First-principles data

NaCl-type SrTe (biaxial ε∥ = +0.8%, (001) plane) was studied in PBEsol+SOC (remark: doubtful), where its mean electron effective mass equals 0.34 m_e.

Within DFT-LDA, SnGeS2 (#31) (remark: doubtful: the k-points may have missed a band edge, or a crossing of bands) is found to have a mean electron effective mass of 0.24 m_e.